When Ga(Si) (site 1 of 2) in strontium lanthanum silicide Sr₃LaSi₈ [#155] (1 out of 16) is calculated with r²SCAN, the substitution energy is -0.39 eV.

We ran SevenNet-l3i5 (machine-learned potential) on Zn substituting for B in calcite-type GaBO3 [R-3c] (1 in 8) and found that its substitution energy is 5.63 eV.